First-principles data

formula  space group  system  functional  remark  result
orthorhombic PtSi  Pnma  (110) surface, 4.5 Å film  DFT (PBEsol)  doubtful  N(E) within ~0.2 eV of EF 0.413 states/eV per atom
(0001) rhombohedral Ir3Ta surface  R-3m  film thickness 17.8 Å  DFT (PBEsol)  -  theoretical VBM–CBM gap 0.00 eV
(100) tetragonal Ba2O4Sc surface  I4/mmm  film thickness 4.1 Å  HSE06 hybrid DFT  doubtful: it includes the strain energy of another functional's geometry  E_surf 0.66 J m⁻²
rhombohedral CoCu  R-3m  Au incorporated on the Cu sublattice (next to 3 Co and 9 Cu), 6.25% Au doping  DFT (PBEsol)  -  N(E) within ~0.4 eV of EF 0.733 states/eV per atom; spin polarization near the Fermi level -49.77 %; total magnetization of the cell 25.92 μB; largest on-site spin moment 1.694 μB
Mg3ZrAu2  Pmc21  -  DFT (PBEsol)  -  N(E) within ~0.4 eV of EF 0.514 states/eV per atom
orthorhombic Au2KRbS2  Amm2  As incorporated on the S sublattice (6-fold site), on 1 of 8 sublattice sites  SOGGA  doubtful: it relaxed to a cell whose proportions differ from the given one's by over 8%  energy of substitution 1.75 eV
V4AuAlC2  P-6m2  -  PBEsol+DMFT  -  largest persistent d-electron local moment in the paramagnet 0.138 μB; largest unscreened (instantaneous) d-shell local moment 1.804 μB
tetragonal As5HfLa4  I4  -  r2SCAN meta-GGA  -  average volume per atom 27.5 Å^3/atom